The (110) facet of Ti5Mn4Co in P4/mmm, no. 123 (8.3 Å film) was studied in r²SCAN (remark: doubtful), where its workfunction equals 4.44 eV. The (100) surface of TaPd2Cu in I4/mmm (3.8 Å film) was studied in r2SCAN+SOC, where its workfunction equals 4.93 eV. Within r²SCAN, the (110) facet of ZrRh5In4 in P4/mmm, no. 123 (4.6 Å film) is found to have a workfunction of 4.43 eV. Within r2SCAN+SOC, the (110) facet of AgInBi in F-43m, no. 216 (4.8 Å film) (remark: doubtful) is found to have a workfunction of 4.12 eV. The (11-20) surface of Pb2CGe in R3m (6.1 Å film) was studied in LDA, where its workfunction equals 3.58 eV. Within optB88-vdW, the (11-20) facet of Ti2PtAgAl2 in P-6m2, no. 187 (4.4 Å film) is found to have a workfunction of 4.62 eV. The (110) facet of Zr3ZnIn2 in P4/mmm, no. 123 (8.7 Å film) was studied in vdW-DF-cx, where its workfunction equals 3.98 eV. Within vdW-DF-cx, a (10-10)-oriented film of MnNi5 (about 7 Å thick ({11-20} on the underlying hexagonal axes), with Pt for the outermost Ni) is found to have a workfunction of 5.27 eV. The (010) facet of Sc2PtPdGa4 in Amm2, no. 38 (8.4 Å film) was studied in HSE, where its workfunction equals 4.32 eV. The (101) surface of ThCr2Si2-type BaRu2As2 in I4/mmm (11.8 Å film) was studied in vdW-DF, where its workfunction equals 3.87 eV. The (100) facet of ZrNbGa in P4/nmm, no. 129 (3.8 Å film) was studied in r²SCAN, where its workfunction equals 3.78 eV. A (0001)-oriented film of EuHg3 (about 8 Å thick, with Y for the outermost Eu) was studied in GGA-PBEsol, where its workfunction equals 4.19 eV. The (001) facet of Ni5Si in Pmmn, no. 59 (9.8 Å film) was studied in WC, where its workfunction equals 4.32 eV. The (010) facet of ordered Hf0.5Zr0.5Ge in Pmc21, no. 26 (16.0 Å film) was studied in HSE, where its workfunction equals 3.82 eV. Within BLYP, the (110) surface of Mg4Rh5Ge in P4/mmm (6.5 Å film) is found to have a workfunction of 3.71 eV. Within HISS, the (100) facet of LaFeSi3 in I4mm, no. 107 (4.1 Å film) is found to have a workfunction of 3.71 eV.